Calculations on HfNb2AlC2 (space group P63/mmc) with DFT (r2SCAN) yield a R at λ = 450 nm of 45 %, a R at λ = 550 nm of 46 %, a R at λ = 633 nm of 51 % and a R at λ = 650 nm of 52 %.